DFT results

Formula, System, Method, Remark, "Energy of the transition state less that on the clean surface, both relative to the gas [eV]"
the reaction CH3OH* → CH2OH* + H* on Ru(0001) precovered with 2.0 CH2CHCHCH2 per nm², 1.02 nm² cell, optB88-vdW//rev-vdW-DF2, the same calculation in rev-vdW-DF2 missed its lab check on clean surfaces' barriers; it binds differently on the clean surface, 0.16
reaction Mo(CH2CHCH2)Cp(CO)2* → Mo(CH2CHCH2)Cp(CO)* + CO* on Mo(321) precovered with 10.8 O per nm², periodic surface cell of 1.67 square nanometres, rev-vdW-DF2, "this method missed its lab check on clean surfaces' barriers; the barrier may be far too high, as the path may not begin at the reactant's lowest pose; the saddle has no imaginary mode on a rigid slab; the clean surface was searched harder than the layer; it binds differently on the clean surface", 5.70